GGA-PBEsol run on CdZn2O3 (Cm), Mn substituting for Zn (site 4 of 4), 25% Mn (remark: doubtful: the moment doesn't fit the electron count, so bands are partly filled on this k-mesh) finished: net spin moment of the cell = 4.796 μB, largest spin moment on one atom = 3.665 μB
GGA-PBEsol run on HfZrTi₂O₈ (Imm2), aluminum at the titanium position (AlTi) (site 2 of 2), with 25% aluminum (remark: doubtful) finished: net spin moment of the cell = 0.484 μB, largest spin moment on one atom = 0.055 μB